At the r2SCAN on HSE06 geometries level, a complex of a phosphorus-for-silicon substitution and an oxygen-for-nitrogen substitution in beta-silicon nitride (charge +1, spin 1/2, on the N site with 3 Si at a mean 1.73 Å, about Cs symmetry, nucleus: N with 3 Si at 1.74 to 1.75 Å, 2.61 Å from the atom with the most spin) (remark: this charge is never the stable one) shows a quadrupole coupling eQVzz/h of ¹⁴N of -1.90 MHz and a net spin on the atom (in its Voronoi cell) of 0.060 electrons.